Compound  Symmetry  Case  Functional  Remark  Result
monoclinic Hg₃In₃As₂PSe₃  Cm, no. 8  under biaxial strain of +4.5% in the (010) plane  r²SCAN  -  volume 30 Å³/atom
tetragonal BeHg₄Se₅  I4̄, no. 82  under biaxial strain of -1% in the (001) plane  PET-OMAD-S (machine-learned potential)  -  volume 26 Å³/atom
trigonal Mg₃Mn₂HgSe₆  P3m1, no. 156  -  MACE-MPA-0 (machine-learned potential)  not the ground state  shear modulus (Hill average) 14.35 GPa; Young's modulus (Hill average) 38.87 GPa; elastic constant C11 66.04 GPa; elastic constant C12 38.35 GPa; elastic constant C13 31.07 GPa; elastic constant C33 66.32 GPa
LiPd2In  Fm-3m  -  r²SCAN  -  density of states within about 0.2 eV of the Fermi level 0.401 states/eV per atom; mean Fermi velocity 7.864 10⁵ m/s